DFT results

With PET-MAD-S 1.6+D3(BJ) (machine-learned potential), we obtain for Al<sub>2</sub>O<sub>5</sub>Si [No. 15] a bulk elastic modulus of 248 GPa. Measurements on Al2O5Si (sillimanite, Pnma) find a bulk modulus of 166.4 GPa (single crystal, Reuss average of single-crystal stiffnesses, Brillouin scattering).